Computed values

Crystal; System; Method; Remark; E(+/0) - E_VBM [eV]; E_CBM - E(+/0) [eV]; E(0/−) - E_VBM [eV]; E_CBM - E(0/−) [eV]
2H-MoTe2; point defect Ge_Mo; DD-RSH-CAM; not converged with the cell's size; 0.26; 0.88; 0.60; 0.54